amorphous Ga-Zn mixed oxide with a molar Ga-to-Zn ratio of 2:1, Ga atom (with a share of the trapped electrons; neighbours O at 1.89, 1.91 and 1.97 Å; nearest metal Ga at 2.53 Å; 3.12 Å from the defect) at an O vacancy holding one H (charge -1; as H on metal; the missing O was bonded to 2 Ga and 1 Zn; nearest metals Ga at 1.8 Å, Ga at 1.9 Å, Ga at 3.1 Å, Ga at 3.1 Å and Zn at 3.3 Å) by DFT-r2SCAN (remark: such values missed their lab check; a learned potential made the glass; metals trap two of the electrons) -> quadrupole coupling C_Q of ⁷¹Ga -19.8 MHz, field-gradient asymmetry η 0.33